| Formula | Symmetry | System | Method | Remark | Result |
|---|---|---|---|---|---|
| HgPtO$_2$ | R$\bar{3}$m, #166 | - | LAK | - | N(E) within ~0.2 eV of E$_F$ 0.830 states/eV per atom; Fermi velocity averaged over the Fermi surface 3.569 10⁵ m/s |
| Ta$_4$MoS$_{10}$ | - | 2D form, under an in-plane biaxial strain of +0.8% | DFT (PBE) | - | N(E) within ~0.2 eV of E$_F$ 0.513 states/eV per atom; E(ε) − E(0) 1.944 meV per atom; avg. in-plane σ$_{2D}$ (tension > 0) 1.206 N/m |
| TiTa | Pm$\bar{3}$m, #221 | - | PBE+SOC | - | N(E) within ~0.2 eV of E$_F$ 1.878 states/eV per atom; Fermi velocity averaged over the Fermi surface 3.708 10⁵ m/s |
| LaAlGe | I41md | - | r2SCAN meta-GGA | - | N(E) within ~0.2 eV of E$_F$ 0.188 states/eV per atom |
| TiTaGe$_2$Si$_2$ | F222, #22 | sheared by +4.5% between the [010] and [001] axes | DFT (PBEsol) | - | N(E) within ~0.2 eV of E$_F$ 0.285 states/eV per atom; E(ε) − E(0) 8.256 meV per atom; shear stress component 3.953 GPa |
| Ru2PtNi | P3m1 | -1% biaxial strain in the (0001) plane | optB88-vdW | doubtful: the average over energy may be far from the value at the Fermi level itself, and can even change the other way | N(E) within ~0.2 eV of E$_F$ 1.354 states/eV per atom |
| P | Cmce, #64 | (010) biaxial strain, ε = +1.6% | DFT-LDA | - | N(E) within ~0.2 eV of E$_F$ 0.047 states/eV per atom |
| ZnTiPt$_2$ | Fm$\bar{3}$m, #225 | - | r2SCAN meta-GGA | - | N(E) within ~0.2 eV of E$_F$ 0.612 states/eV per atom; Fermi velocity averaged over the Fermi surface 5.020 10⁵ m/s |